Calculated properties

compound	symmetry	theory	result
RbMn(PO4)2	P-1	r2SCAN+U	field gradient Vzz (Rb) 3.74 ×10²¹ V/m²; field gradient's asymmetry (Rb) 0.28; quadrupole coupling size (Rb) 12.1 MHz; highest NQR line (Rb) 6.11 MHz; field gradient Vzz (Mn) 1.89 ×10²¹ V/m²; field gradient's asymmetry (Mn) 0.82
Mg6Se5S	C2/m	r2SCAN	field gradient Vzz (S) 0.148 ×10²¹ V/m²; field gradient's asymmetry (S) 0.13; quadrupole coupling size (S) 0.249 MHz; highest NQR line (S) 0.125 MHz